Simulation summary

## model 2 of an O vacancy with added 2 H near the a-HfO₂/a-SiO₂ interface, 1.0 Å into the a-HfO₂ from interface 1
TASK results
remark: one site in one model; a metastable level in HSE06; the passivant doesn't stay bonded at the defect; a nearby site is lower; a lower state of another sort isn't counted; the same calculation in HSE06 missed its lab check
thermodynamic transition level ε(+4/+3) relative to the valence band maximum of amorphous HfO₂: 3.76 eV

## an O vacancy near the interface of amorphous HfO2 on amorphous Al2O3, 0.9 Å into the amorphous Al2O3 from interface 1
r2SCAN results
remark: one site in one model; a metastable level in HSE06; the same calculation in HSE06 missed its lab check
thermodynamic transition level ε(+1/0) relative to the valence band maximum of amorphous HfO₂: 2.66 eV